Simulation summary

formula	system	functional	remark	result
a shorted capacitor of tetragonal (P4mm) BaTiO3 (001) between Ru-ended RuAl(001) electrodes	17 cation planes thick, ending in TiO2, CsCl-type RuAl strained to fit the film, abrupt single-domain model	r²SCAN+rVV10	not checked against measurements; the electrode is strained by up to 5.9%	out-of-plane strain in the film's middle (relative to the bulk at the same in-plane lattice) -0.6 %
tetragonal (P4mm) PbTiO3(001) sandwiched between short-circuited Pt(001) electrodes	17 cation planes thick, ending in TiO2, fcc Pt strained to fit the film, abrupt single-domain model, with Zr in place of all the outermost cations at its top interface, polarized toward the top interface	r²SCAN+rVV10	not checked against measurements	out-of-plane strain in the film's middle (relative to the bulk at the same in-plane lattice) 1.4 %; mean out-of-plane polar cation-anion offset in the bulk 0.41 Å